Task: estimate the DFT-r2SCAN result for the ordered AgGa$_{0.5}$Al$_{0.5}$O$_{2}$ (10$\bar{1}$0) surface (space group #164) (terminated by AgO$_{2}$ over GaAl, from the bulk band edges).
Answer: CBM depth below vacuum 4.36 eV

Task: estimate the r2SCAN+rVV10 result for the (103) surface of SrSn2Se3 (space group Immm) (ending in SrSn2Se3 over SrSn2Se3, from the bulk band edges).
Answer: CBM depth below vacuum 3.08 eV